First-principles data

| compound | space group | theory | shear modulus (Hill average) [GPa] | Young's modulus (Hill average) [GPa] | Poisson's ratio (Hill average) | longitudinal speed of sound in a polycrystal [km/s] | transverse speed of sound in a polycrystal [km/s] | elastic Debye temperature [K] |
|---|---|---|---|---|---|---|---|---|
| Sn5Se3Te2 | C2/m, #12 | PET-OMAD-S (machine-learned potential) | 20.90 | 54.76 | 0.310 | 3.442 | 1.806 | 197.7 |